{"compound": "Fr2RbSb", "space_group": "P6_3/mmc", "system": "(0001) slab, 12.0 Å film", "method": "HISS", "remark": "doubtful: this k-mesh is coarse for a metal", "valence band maximum below the vacuum level [eV]": 2.06}
{"compound": "ordered Ba0.5Sr0.5Cl2", "space_group": "R-3m", "system": "(11-20) slab, 5.0 Å film", "method": "PBEsol", "valence band maximum below the vacuum level [eV]": 6.59}